Computed values

Rb2PdF3Cl(110) surface [Amm2], t_film = 5.3 Å; r²SCAN; conduction band minimum below the vacuum level 3.18 eV
MgHg3Te4(11-20) surface [R3m], t_film = 4.6 Å; HSEsol; conduction band minimum below the vacuum level 3.46 eV
BaCuSF (barium copper sulfur fluoride), (100) film, roughly 8 Å in thickness, outermost F sites occupied by Br; HSE06; conduction band minimum below the vacuum level 2.78 eV
ZrSnS2Se2 [Cm], sheet, 1-layer; r²SCAN+D3(BJ) (remark: doubtful); conduction band minimum below the vacuum level 6.23 eV
K5H4F [Immm], (100) surface, 5.9 Å film; HSE06; conduction band minimum below the vacuum level 0.70 eV
CaTlSbCl6 [P312], (11-20) surface, 3.5 Å film; PBEsol; conduction band minimum below the vacuum level 4.20 eV
HgBiAs(11-20) surface [R3m], t_film = 8.0 Å; HSE12s+SOC (remark: doubtful: this k-mesh is coarse for a metal); conduction band minimum below the vacuum level 3.88 eV
CaCdI4 [C2/m], sheet, 1-layer; LDA; conduction band minimum below the vacuum level 4.23 eV
LaOBr (lanthanum oxybromide), (101) film, roughly 14 Å in thickness, outermost La sites occupied by Bi; r²SCAN; conduction band minimum below the vacuum level 2.92 eV
14H-lead iodide, sheet, 1-layer; HISS; conduction band minimum below the vacuum level 3.66 eV
Ga2AlAs3(100) surface [C2], t_film = 18.0 Å; HSE06; conduction band minimum below the vacuum level 3.93 eV
Tl2HgSe2(010) surface [Pbam], t_film = 17.1 Å; HSE06; conduction band minimum below the vacuum level 3.77 eV
MgSnSi2O6, sheet; SCAN+rVV10 (remark: doubtful); conduction band minimum below the vacuum level 0.69 eV
SrSnS2(100) surface [Pmn21], t_film = 4.1 Å; HLE17; conduction band minimum below the vacuum level 2.92 eV
Na2ThP2(11-20) surface [P-3m1], t_film = 10.9 Å; HSEsol; conduction band minimum below the vacuum level 2.54 eV
KCdAs(100) surface [P4/nmm], t_film = 6.8 Å; PBEsol; conduction band minimum below the vacuum level 3.20 eV